Simulation summary

(V_O + H) near the interface of monolayer WS<sub>2</sub> with an overlying amorphous HfO<sub>2</sub> film, in the amorphous HfO<sub>2</sub>, 1.1 Å away from interface 1
functional: HISS
remark: one site in one model; a metastable level in HSE06; the passivant doesn't stay bonded at the defect; the same calculation in HSE06 missed its lab check
transition level above valence band of monolayer WS2 (+2/+1): 0.13 eV